DFT results

Formula	Space group	Functional	Theoretical SOC-corrected band gap [eV]
Y3Zr3TaN8	R-3m	HSE06	0.00